Li2TlAsBr6 (R-3), constrained to the Li2TlSbBr6 lattice / HSE06 / mean NN distance: 2.764 Å / mean bond length between the As site and its 6 nearest neighbours: 2.666 Å
Mo3WO12 (P1), -3% biaxial strain in the (001) plane / r²SCAN / energy relative to the unstrained structure: 7.774 meV/atom / half-trace of the in-plane stress tensor (compression negative): -3.499 GPa